When the gas-phase reaction B(NH2)2(NMe2) → B(NH2)(NMe2) + NH2 is calculated with a collision-limit estimate on ωB97M(2)//PBE0-D3(BJ) (remark: not checked against measurements), the log10 of an upper bound on the high-pressure rate constant in s⁻¹ (200 °C) is -38.4, the log10 of an upper bound on the high-pressure rate constant in s⁻¹ (300 °C) is -28.4 and the log10 of an upper bound on the high-pressure rate constant in s⁻¹ (400 °C) is -21.4.

When an In atom (bonded to 5 O; 3.30 Å from the defect) at interstitial H (charge +1; as a hydroxyl; nearest metals Ga at 2.5 Å, Zn at 2.7 Å, Zn at 2.7 Å, In at 2.8 Å and Zn at 2.8 Å) in InGaZnO$_{4}$ quenched into the amorphous state at 3 K ps⁻¹ is calculated with LAK on r2SCAN geometries (remark: such values missed their lab check, which had only other elements; a learned potential made the glass), the quadrupole coupling C_Q of ¹¹⁵In is 137 MHz.

We ran scalar-relativistic PBE0 on the isolated neutral K–Ca diatomic system (state: lowest found, energy reference: free atoms) (remark: not checked against measurements) and found that its interaction energy (0.5 Å apart) is 863.3 eV, its interaction energy (0.6 Å apart) is 527.1 eV, its interaction energy (0.7 Å apart) is 338.7 eV, its interaction energy (0.8 Å apart) is 214.0 eV, its interaction energy (0.9 Å apart) is 137.4 eV and its interaction energy (1 Å apart) is 93.88 eV.

We ran r2SCAN+rVV10 on one Si atom on free-standing graphene with a single C vacancy (at the transition state for passing through) (remark: within the noise) and found that its harmonic wavenumber of the guest with the sheet held still (3rd highest mode, negative if imaginary) is -58 cm-1.

We ran transition-state theory on r2SCAN+rVV10 on the reaction SiH3CH3(g) → SiH2CH3* + H* (dissociative adsorption) at two neighbouring rebonded atoms at a step's foot (bare Ge and bare Ge) on otherwise H-covered Si(001)-2×1 with rebonded SB steps (4.73 nm² cell) (remark: this method missed its lab check on barriers) and found that its log10 of the rate constant of crossing the barrier in s⁻¹ (from the adsorbed state, 800 °C) is 11.4 and its log10 of the rate constant of crossing the barrier in s⁻¹ (from the adsorbed state, 1000 °C) is 11.6.

When tetragonal (P42/nmc) HfO$_{2}$:Sc with Sc at a cation-site fraction of 6.25% and compensating V_O at an O-site fraction of 1.56% (stress-free, Hf$_{30}$Sc$_{2}$O$_{63}$ SQS supercell, one configuration) is calculated with HSE06 (remark: not checked against measurements), the mean optical permittivity is 4.43.

We ran r2SCAN-D4//ωB97X-D3(BJ) on the gas-phase reaction e + Ni(CO)$_{2}$(OH$_{2}$) → CO⁺ + Ni(CO)(OH$_{2}$) + 2e (remark: not checked against measurements) and found that its thermochemical threshold energy at 0 K is 15.48 eV.

When a regular Si-Si bond with added H and Cl near the interface of SiO2 on Si(001) (model 2) (1.9 Å into the Si from interface 1) is calculated with r2SCAN (remark: one site in one model; shallow levels aren't counted), the stable charge across the gap of Si is 0.00 e.

When tetragonal (P42/nmc) ZrO$_{2}$ doped with 6.25 at.% Ce (cation basis) (polar-phase (111) in-plane lattice, ε$_{∥}$ = -1%, this phase in its lowest-energy epitaxial orientation, single quasirandom Zr$_{30}$Ce$_{2}$O$_{64}$ supercell) is calculated with r2SCAN+rVV10, the volume per cation site is 33.83 Å³ and the mean in-plane stress (positive if tensile) is -1.6 GPa.

We ran rev-vdW-DF2 on atomic Mo adsorbed on Mo/Si-terminated tetragonal MoSi2(110) and found that its net Bader charge on the adsorbate is -0.10 e, its work function change on adsorption (one adsorbate per 1.25 nm²) is -0.31 eV and its highest harmonic wavenumber of the adsorbate is 237 cm-1.

When a free-standing 1.04 nm diameter [111] nanowire of RhSi (P213) (54 atoms per repeat, as Rh27Si27, 300 K, current along the wire) is calculated with RPBE on rescaled r2SCAN geometries (remark: not checked against measurements; partly reconstructed from the ideal cut), the ballistic conductance is 0.987 G₀, the ballistic conductance per cross-sectional area is 0.0874 ×10¹⁵ S/m², the ratio to the bulk's ballistic conductance per area is 0.832 and the ratio to the bulk's conductivity (at the same constant relaxation time) is 0.166.

When one Mo atom on free-standing monolayer 1H-MoS2 with Re in place of one Mo is calculated with HSE06+rVV10 on r2SCAN+rVV10 geometries (remark: not checked against measurements; a trap on the path costs more to leave; assumes that the spin changes freely), the barrier to pass through the sheet from where it lands is 1.05 eV.